Task: estimate the r2SCAN+rVV10 result for the reaction O-H* + MoCl5 → O-MoCl4* + HCl at a full inhibitor layer of butyltrihydroxysilane (bound by Si(nBu)(OH)3 + H* → SiC4H11O2* + H2O; 2.8 per nm²), less one molecule per cell, on amorphous SiO2 with 4.1 OH per nm² (1.45 nm² cell) (remark: one patch of a glass that a learned potential made; the slab has a lower form).
Answer: reacting H-Cl distance at the transition state 1.93 Å, reacting Mo-O distance at the transition state 1.93 Å, reacting O-H distance at the transition state (shortest of 3) 0.99 Å, reacting O-H distance at the transition state (longest of 3) 1.91 Å and reacting Mo-Cl distance at the transition state 2.51 Å